DFT (r2SCAN) run on BaSrNb2O6 (Fm-3m), +1.5% biaxial strain in the (001) plane finished: density of states within about 0.2 eV of the Fermi energy = 0.262 states/eV per atom, E_strain = 6.960 meV/atom, mean in-plane stress σ_∥ (positive = tensile) = 5.424 GPa
DFT (PBE) run on Cu6SnGe (#25), ε_[001] = +2%, uniaxial finished: density of states within about 0.2 eV of the Fermi energy = 0.288 states/eV per atom, σ (uniaxial, tension positive) = 1.296 GPa
DFT (PBEsol) run on Au2In3 (#12) finished: density of states within about 0.2 eV of the Fermi energy = 0.392 states/eV per atom
DFT (PBEsol) run on InSbS4 (#65), at 4 GPa (remark: doubtful) finished: density of states within about 0.2 eV of the Fermi energy = 0.178 states/eV per atom